## substitutional Si at the Al site 4.2 Å below the Al/Ni-terminated NiAl(110) surface
r²SCAN+rVV10 on rescaled rev-vdW-DF2 geometries results
remark: the same calculation in rev-vdW-DF2 missed its lab check on pure metals
substitution energy E_sub (Si on the Al site, elemental solid reference states): 0.37 eV

## amorphous indium gallium oxide with an atomic In:Ga ratio of 1:5, H atom (neighbours Ga at 1.64 Å (which has 4 O), Ga at 1.83 Å (4 O); nearest O at 2.41 and 2.60 Å) at an O vacancy holding one H (charge 0; as H on metal; the missing O was bonded to 3 Ga; nearest metals Ga at 1.7 Å, Ga at 1.9 Å, Ga at 2.2 Å, In at 3.1 Å and Ga at 3.4 Å)
DFT (r2SCAN) results
remark: a learned potential made the glass; this form is never the stable one in HSE06
spin-up minus spin-down s-electron count in the atomic PAW sphere: 0.003 electrons